DFT results

Q: What does hybrid DFT (HSE06) give for the (110) CaV₃O₈ surface in C2/m (9.3 Å film) (remark: doubtful: it includes the strain energy of another functional's geometry)?
A: The specific surface energy is 0.99 J/m2.

Task: estimate the DFT (PBEsol) result for the (110) surface of ScHfAg in Pnma (8.5 Å film).
Answer: workfunction 3.45 eV

Task: estimate the vdW-DF-cx result for a neutral vacancy on the B sublattice (VB) (site 3 of 4) in B₄P₃As in P3m1 (32-atom cell, from the pure elements) (remark: doubtful: it includes the strain energy of another functional's geometry).
Answer: E_f 2.01 eV

Q: What does DFT (LDA) give for Zn₂CdIn₃P₃Se₃ in Cm (remark: doubtful: it includes the strain energy of another functional's geometry)?
A: The ΔE_mix vs. R3m CdInPSe and R3m ZnInPSe is -2.52 meV/atom.

Task: estimate the DFT (r2SCAN) result for a neutral Sc vacancy (next to 12 Cu, 3 Pd and 1 Sc) in Sc3PdCu8 in P3m1 (36-atom cell).
Answer: density of electronic states g(E) within roughly 0.4 eV on either side of the Fermi level 0.572 states/eV per atom

Task: estimate the MS1 result for TiCo2Al2 in I4/mmm.
Answer: density of electronic states g(E) within roughly 0.4 eV on either side of the Fermi level 0.761 states/eV per atom, spin polarisation near the Fermi level -18.92 % and largest local magnetic moment (spin contribution) 1.469 Bohr magnetons

Q: What does DFT (r2SCAN) give for the (110) surface of Hf2Pt2AlSb in I-42d (8.8 Å film)?
A: The specific surface energy is 1.93 J/m2.

Task: estimate the DFT (LDA) result for neutral C on the N site (CN) (site 1 of 3) in ZrNb₃CN₃ in P3m1 (32-atom cell).
Answer: density of electronic states g(E) within roughly 0.4 eV on either side of the Fermi level 0.390 states/eV per atom

Task: estimate the DFT (r2SCAN) result for the (010) surface of In4PAs3 in Cm (4.3 Å film).
Answer: E_vac − E_CBM 3.48 eV

Task: estimate the DFT (PBEsol) result for Lu substituting for Ba (9-fold site) in Ba5V5O14 in P-3m1 (1 in 5).
Answer: density of electronic states g(E) within roughly 0.4 eV on either side of the Fermi level 0.388 states/eV per atom, spin polarisation near the Fermi level 39.51 %, total magnetization of the cell 5.382 Bohr magnetons and largest local magnetic moment (spin contribution) 1.551 Bohr magnetons

Task: estimate the DFT (r2SCAN) result for InBiS₂ in P2₁/m.
Answer: volume 26.0 Å^3/atom

Task: estimate the DFT (PBEsol) result for CoAu2Zn5 in I4/mmm.
Answer: density of electronic states g(E) within roughly 0.2 eV on either side of the Fermi level 0.370 states/eV per atom, polycrystalline shear modulus in the Voigt-Reuss-Hill approximation 41.55 GPa, Young's modulus E in the Hill approximation 113.4 GPa, elastic constant C11 191.4 GPa, elastic constant C12 106.3 GPa and elastic constant C13 127.6 GPa

Q: What does hybrid DFT (HSE06) give for a Ni dopant on a Cu site (NiCu) in rhombohedral LaCuO₃ (1 in 8) (remark: doubtful: the cells may differ in a second way, such as a distortion that only some of them made, so their differences needn't come from the stated change)?
A: The density of electronic states g(E) within roughly 0.4 eV on either side of the Fermi level is 0.110 states/eV per atom.

Q: What does HISS give for TaNbNi2Si2 in Pmn21?
A: The density of electronic states g(E) within roughly 0.4 eV on either side of the Fermi level is 0.359 states/eV per atom and the ΔE_mix vs. Pnma NbNiSi and Pnma TaNiSi is -1.670 meV/atom.

Q: What does DFT (PBEsol) give for the (110) LaYAgAl surface in P4mm (7.6 Å film)?
A: The specific surface energy is 1.08 J/m2.

Task: estimate the vdW-DF-cx result for a neutral Ca-on-Se antisite (next to 3 Ca and 3 La) in Ca3La5Se8 in R-3m (32-atom cell).
Answer: density of electronic states g(E) within roughly 0.4 eV on either side of the Fermi level 0.514 states/eV per atom

Q: What does MS1 give for the (001) Ru₂CuAl₃ surface in Pmma (12.6 Å film)?
A: The workfunction is 4.78 eV.

Task: estimate the HSE12 result for a Zn dopant on a Fe site (ZnFe) in Zr₃Fe in P4/mmm (1 in 8).
Answer: density of electronic states g(E) within roughly 0.4 eV on either side of the Fermi level 0.693 states/eV per atom, spin polarisation near the Fermi level -1.34 % and largest local magnetic moment (spin contribution) 2.610 Bohr magnetons

Task: estimate the DFT (PBEsol) result for an Ag dopant on a Mg site (AgMg) in MgIn₂SnAs₄ in I4̄2m (1 in 5).
Answer: substitution energy 1.78 eV

Q: What does MS2 give for neutral Ca on the Pt site (CaPt) in Ca₂Pt₂Pd₂P₃ in I4̄m2 (36-atom cell, from the pure elements) (remark: doubtful: it includes the strain energy of another functional's geometry)?
A: The E_f is 0.72 eV.

Q: What does hybrid DFT (HSE06) give for Nb₄MoGe₃ in C2/c?
A: The density of electronic states g(E) within roughly 0.4 eV on either side of the Fermi level is 0.460 states/eV per atom.

Task: estimate the DFT (LDA) result for an Y dopant on a Ca site (YCa) in dicalcium cuprate in Immm (10% Y).
Answer: density of electronic states g(E) within roughly 0.4 eV on either side of the Fermi level 0.168 states/eV per atom

Q: What does DFT (LDA) give for a neutral vacancy on the In sublattice (VIn) in SrInBi₂ in P4/mmm (32-atom cell)?
A: The density of electronic states g(E) within roughly 0.4 eV on either side of the Fermi level is 0.498 states/eV per atom.

Q: What does DFT (r2SCAN) give for In₆N₃PAs₂ in P3m1?
A: The unit cell dimension a is 3.869 Å and the cell parameter along the c axis is 19.53 Å.

Q: What does r²SCAN+SOC give for the (101̄1) Au₃AgSn₃ surface in R3̄ (12.9 Å film) (remark: doubtful: it includes the strain energy of another functional's geometry)?
A: The specific surface energy is 0.59 J/m2.

Q: What does SG4 give for a neutral vacancy on the Sn sublattice (VSn) (site 2 of 2) in Zr₂Sn₃Se₁₀ in C2/m (30-atom cell) (remark: doubtful: the cell, or its vacuum, may be too small for this result)?
A: The computed maximum bandgap in the neighbourhood of the Fermi energy is 0.666 eV and the computed HOMO-LUMO gap is 0.666 eV.

Q: What does DD-r²SCANH give for Hf9Se2S16 in C2/m (middle pair)?
A: The computed maximum bandgap in the neighbourhood of the Fermi energy is 2.144 eV and the computed HOMO-LUMO gap is 2.144 eV.

Task: estimate the hybrid DFT (HSE06) result for a Sb dopant on a Cr site (SbCr) in WCrMn₄ in F4̄3m (1 in 4) (remark: doubtful: it includes the strain energy of another functional's geometry).
Answer: substitution energy -0.56 eV

Q: What does DFT (r2SCAN) give for Sb substituting for Se (next to 3 Cd and 1 Hg) in Cd3HgSe2Te2 in Pm (1 in 8)?
A: The substitution energy is 1.87 eV.

Task: estimate the PET-OMat-S (machine-learned potential) result for a neutral vacancy on the Si sublattice (VSi) (site 2 of 5) in GeSi₄ in I4̄m2 (50-atom cell, Si-rich).
Answer: E_f 3.58 eV

Q: What does hybrid DFT (HSE06) give for a Fe dopant on a Ga site (FeGa) (site 4 of 4) in InGa₄Al₃As₈ in Pm (1 in 16)?
A: The computed maximum bandgap in the neighbourhood of the Fermi energy is 1.082 eV, the computed HOMO-LUMO gap is 1.082 eV, the total magnetization of the cell is 5 Bohr magnetons and the largest local magnetic moment (spin contribution) is 3.811 Bohr magnetons.

Q: What does DFT (PBEsol) give for Sc₂Rh₄ZnGa in P4/mmm?
A: The volume is 14.6 Å^3/atom.